DFT results

We ran a dielectric-dependent hybrid with spin–orbit coupling on β-Al1.25In0.5Ga0.25O3/β-Al0.5In0.25Ga1.25O3 on β-Ga2O3(−201) and found that its ΔEc (β-Al0.5In0.25Ga1.25O3 relative to β-Al1.25In0.5Ga0.25O3) is -0.366 eV, its theoretical band gap Eg of β-Al1.25In0.5Ga0.25O3 is 5.586 eV and its theoretical band gap Eg of β-Al0.5In0.25Ga1.25O3 is 5.183 eV. We ran HSE06 with spin–orbit coupling on the junction between Hg0.5625Mg0.4375Se0.1875Te0.8125 and CdTe on a (110) CdTe substrate and found that its ΔEc (CdTe relative to Hg0.5625Mg0.4375Se0.1875Te0.8125) is 0.493 eV, its ΔEv (Hg0.5625Mg0.4375Se0.1875Te0.8125 relative to CdTe) is -0.045 eV, its theoretical band gap Eg of Hg0.5625Mg0.4375Se0.1875Te0.8125 is 0.818 eV and its theoretical band gap Eg of CdTe is 1.266 eV. We ran a dielectric-dependent hybrid with spin–orbit coupling on the junction between Ca0.5Sr0.5TiO3 and CaTiO3 on a (001) SrTiO3 substrate (remark: this method failed a lab check: barrier for electrons) and found that its ΔEc (CaTiO3 relative to Ca0.5Sr0.5TiO3) is 0.034 eV. When the junction between Al0.875In0.125As and Ga0.6875In0.3125P on a (110) GaAs substrate is calculated with HSE06 with spin–orbit coupling, the ΔEc (Ga0.6875In0.3125P relative to Al0.875In0.125As) is 0.083 eV, the ΔEv (Al0.875In0.125As relative to Ga0.6875In0.3125P) is 0.028 eV, the theoretical band gap Eg of Al0.875In0.125As is 1.813 eV and the theoretical band gap Eg of Ga0.6875In0.3125P is 1.924 eV. When Al0.75Ga0.25N/GaN on AlN(0001) is calculated with HSE06 with spin–orbit coupling, the ΔEc (GaN relative to Al0.75Ga0.25N) is -0.947 eV, the theoretical band gap Eg of Al0.75Ga0.25N is 5.042 eV and the theoretical band gap Eg of GaN is 3.325 eV. When the junction between Cd0.75Mg0.25S0.9375Te0.0625 and Hg0.6875Mg0.3125S0.6875Se0.3125 on a (001) InP substrate is calculated with HSE06 with spin–orbit coupling, the ΔEc (Hg0.6875Mg0.3125S0.6875Se0.3125 relative to Cd0.75Mg0.25S0.9375Te0.0625) is -0.822 eV, the ΔEv (Cd0.75Mg0.25S0.9375Te0.0625 relative to Hg0.6875Mg0.3125S0.6875Se0.3125) is -0.287 eV, the theoretical band gap Eg of Cd0.75Mg0.25S0.9375Te0.0625 is 2.212 eV and the theoretical band gap Eg of Hg0.6875Mg0.3125S0.6875Se0.3125 is 1.102 eV. We ran HSE06 with spin–orbit coupling on the junction between Ga0.1875Al0.8125N and Al0.9375In0.0625N on a (0001) AlN substrate and found that its ΔEc (Al0.9375In0.0625N relative to Ga0.1875Al0.8125N) is -0.094 eV, its theoretical band gap Eg of Ga0.1875Al0.8125N is 5.180 eV and its theoretical band gap Eg of Al0.9375In0.0625N is 4.974 eV. When the junction between ZnSe0.375S0.625 and MgS on a (001) ZnS0.375Se0.625 substrate is calculated with HSE06 with spin–orbit coupling, the ΔEc (MgS relative to ZnSe0.375S0.625) is 0.418 eV, the ΔEv (ZnSe0.375S0.625 relative to MgS) is 1.345 eV, the theoretical band gap Eg of ZnSe0.375S0.625 is 2.791 eV and the theoretical band gap Eg of MgS is 4.555 eV. We ran a dielectric-dependent hybrid with spin–orbit coupling on the junction between KNb0.5Ta0.5O3 and SrSnO3 on a (001) SrSnO3 substrate (remark: this method failed a lab check: barrier for electrons) and found that its ΔEc (SrSnO3 relative to KNb0.5Ta0.5O3) is 0.458 eV. When the junction between Ga0.375In0.625As and Ga0.625In0.375As on a (001) InP substrate is calculated with HSE06 with spin–orbit coupling, the ΔEc (Ga0.625In0.375As relative to Ga0.375In0.625As) is 0.079 eV, the ΔEv (Ga0.375In0.625As relative to Ga0.625In0.375As) is -0.013 eV, the theoretical band gap Eg of Ga0.375In0.625As is 0.536 eV and the theoretical band gap Eg of Ga0.625In0.375As is 0.602 eV. When the junction between Ca0.5Ba0.5SnO3 and AgNbO3 on a (001) Ca0.5Ba0.5SnO3 substrate is calculated with a dielectric-dependent hybrid with spin–orbit coupling (remark: this method failed a lab check: barrier for electrons), the ΔEc (AgNbO3 relative to Ca0.5Ba0.5SnO3) is -0.535 eV. When the junction between In0.3125Al0.6875As0.5625Sb0.4375 and InAs0.375P0.5Sb0.125 on a (001) GaSb substrate is calculated with HSE06 with spin–orbit coupling, the ΔEc (InAs0.375P0.5Sb0.125 relative to In0.3125Al0.6875As0.5625Sb0.4375) is -0.804 eV, the ΔEv (In0.3125Al0.6875As0.5625Sb0.4375 relative to InAs0.375P0.5Sb0.125) is 0.154 eV, the theoretical band gap Eg of In0.3125Al0.6875As0.5625Sb0.4375 is 1.186 eV and the theoretical band gap Eg of InAs0.375P0.5Sb0.125 is 0.535 eV. When KTa0.25Sb0.75O3/AgTa0.25Nb0.75O3 on NdGaO3(001) is calculated with a dielectric-dependent hybrid with spin–orbit coupling (remark: this method failed a lab check: barrier for electrons), the ΔEc (AgTa0.25Nb0.75O3 relative to KTa0.25Sb0.75O3) is 0.013 eV. When SrZrO3/LaScO3 on LaScO3(001) is calculated with a dielectric-dependent hybrid with spin–orbit coupling (remark: this method failed a lab check: barrier for electrons), the ΔEc (LaScO3 relative to SrZrO3) is 0.803 eV. We ran HSE06 with spin–orbit coupling on InAs0.25P0.75/InAs0.6875P0.3125 on InP(001) and found that its ΔEc (InAs0.6875P0.3125 relative to InAs0.25P0.75) is -0.203 eV, its ΔEv (InAs0.25P0.75 relative to InAs0.6875P0.3125) is -0.260 eV, its theoretical band gap Eg of InAs0.25P0.75 is 1.094 eV and its theoretical band gap Eg of InAs0.6875P0.3125 is 0.631 eV. When the junction between Ga0.6875In0.3125As and AlSb0.5625As0.4375 on a (110) GaP0.3125Sb0.6875 substrate is calculated with HSE06 with spin–orbit coupling, the ΔEc (AlSb0.5625As0.4375 relative to Ga0.6875In0.3125As) is 0.916 eV, the ΔEv (Ga0.6875In0.3125As relative to AlSb0.5625As0.4375) is 0.015 eV, the theoretical band gap Eg of Ga0.6875In0.3125As is 0.499 eV and the theoretical band gap Eg of AlSb0.5625As0.4375 is 1.431 eV.